Simulation summary

When Zr₄C₃O (Cmmm, orthorhombic) is calculated with PET-OMAD-S (machine-learned potential), the shear modulus (VRH average) is 135.0 GPa, the polycrystalline Young's modulus (Hill) is 333.1 GPa, the ν_VRH is 0.234, the polycrystalline longitudinal sound velocity is 7.480 km s⁻¹, the speed of sound (shear waves, polycrystal) is 4.410 km s⁻¹ and the elastic Debye temperature θ_D is 627.5 K.